{"formula": "rhombohedral PbGeF6", "sg": "R-3m", "xc": "r²SCAN", "magnetization M [μ_B/atom]": 0.0}
{"formula": "orthorhombic V3WB4", "sg": "Pmm2", "xc": "GGA-PBE", "magnetization M [μ_B/atom]": 0.0}